Simulation summary

formula; symmetry; case; theory; remark; result
Mn2AlSi; I4/mmm; (100) surface plane, slab thickness = 7.5 Å; r2SCAN+rVV10; -; "density of states N(E) averaged over approximately EF ± 0.2 eV 0.333 states/eV per atom; spin polarization P close to the Fermi level -32.76 %; maximum spin magnetic moment on a single atom 3.558 Bohr magnetons"
Rb2Pt3S4; Fmmm; (110) surface plane, slab thickness = 11.0 Å; HISS+SOC; -; work function 4.27 eV
MgLa2Y; I-4m2; neutral oxygen at an interstitial site, 36-atom supercell; MS-PBEl; -; density of states N(E) averaged over approximately EF ± 0.4 eV 1.321 states/eV per atom
2H-NbS2; -; -; optB86b-vdW; -; density of states N(E) averaged over approximately EF ± 0.4 eV 0.717 states/eV per atom
Hf4NbS10; C2/m; -; rVV10; without LO-TO splitting; highest Γ-point phonon frequency 329 1/cm
Cu2SnTe3; Cm; lithium-for-tin substitution, sublattice concentration 1/5; PBEsol; -; density of states N(E) averaged over approximately EF ± 0.4 eV 0.339 states/eV per atom
In2GaTeSe2; -; neutral gallium monovacancy (next to 1 In and 3 Te) in a sheet, supercell size: 36 atoms, reference: pure elements; r2SCAN+rVV10; doubtful: it includes the strain energy of another functional's geometry; E_f 2.31 eV
Hf2V2S4Te3Se; -; sheet; PBEsol; -; magnetic moment 0.20 Bohr magnetons per atom
Dy2Pd2Cd; P4/mbm; -; PBEsol+U; -; cell volume per atom 21.2 Å^3/atom
CrMn2Ni; Fm-3m; tin-for-chromium substitution, sublattice concentration 1/8; PBEsol; doubtful; "density of states N(E) averaged over approximately EF ± 0.4 eV 1.103 states/eV per atom; spin polarization P close to the Fermi level -36.15 %; total magnetic moment per cell 34.74 Bohr magnetons; maximum spin magnetic moment on a single atom 2.483 Bohr magnetons"
Fe2Zr3Si4; C2/m; -; r2SCAN; -; density of states N(E) averaged over approximately EF ± 0.4 eV 0.510 states/eV per atom
La2BiSbTe2; P-4m2; Mn substituting for Bi, 1 in 4; HSE12; -; "calculated E_LUMO − E_HOMO 0.000 eV; maximum spin magnetic moment on a single atom 4.794 Bohr magnetons"
Zr5Fe4Co; P4/mmm; (110) surface plane, slab thickness = 8.8 Å; PBEsol; -; magnetic moment 0.12 Bohr magnetons per atom
NiCo2Te4; I4_1/amd; neutral cobalt-on-nickel antisite, supercell size: 28 atoms, reference: pure elements; MACE-MPA-0 (machine-learned potential); -; E_f 0.48 eV
Ba3Zn4Ga2; C2/m; neutral gallium-on-zinc antisite (next to 2 Ga and 1 Zn), 27-atom supercell; PBEsol; -; density of states N(E) averaged over approximately EF ± 0.4 eV 0.879 states/eV per atom
BiInS3; Pnma; (001) surface plane, slab thickness = 19.5 Å; PBEsol; -; ionisation energy 5.91 eV
CaMgZn2Al; I-4m2; (100) surface plane, slab thickness = 10.5 Å; r2SCAN; -; "nearest-neighbor distance averaged over all atoms 2.647 Å; distance between the top and bottom atomic planes of the slab 8.469 Å; shortest nearest-neighbor distance 2.413 Å"
Cd4HgS3Te2; Cm; (010) surface plane, slab thickness = 4.3 Å; HSE06; -; surface energy γ 0.21 J/m^2
Au7CuAl2; I4/mmm; (100) surface, 4.1 Å film; SG4; -; density of states N(E) averaged over approximately EF ± 0.2 eV 0.355 states/eV per atom
Cs2BiF6; P-3m1; (10-10) surface plane, slab thickness = 5.6 Å; PBEsol; -; surface energy γ 0.15 J/m^2
Zr3NbN3; Cmcm; -; WC; doubtful: it includes the strain energy of another functional's geometry; enthalpy of formation -1.61 eV per atom
Rh2AgZn3; P4/mmm; -; r2SCAN+SOC; -; cell volume per atom 14.0 Å^3/atom
SrPd2In; R-3m; (11-20) surface plane, slab thickness = 11.5 Å; r2SCAN; -; density of states N(E) averaged over approximately EF ± 0.2 eV 0.529 states/eV per atom
Mg2TiRh4In; P4/mmm; tin-for-indium substitution, sublattice concentration 1/4; r2SCAN; -; density of states N(E) averaged over approximately EF ± 0.4 eV 0.245 states/eV per atom